DFT results

According to SCAN, Ta2MoWC3 in R3m has a computed bandgap energy of 0.0 eV.
At the PBEsol level, TaHf2CN2 in #107 (same cell size and shape as Hf2ZrCN2) shows a computed bandgap energy of 0.0 eV.